Formula & Space group & Functional & Remark & Result \\
\hline
NaTaS3 & R3c & r2SCAN & without LO-TO splitting & highest Γ-point phonon frequency 476 cm-1 \\
ZrNb$_2$N$_3$ & No. 139 & optB88-vdW & doubtful: it includes the strain energy of another functional's geometry & ΔE$_f$ -1.5 eV atom⁻¹ \\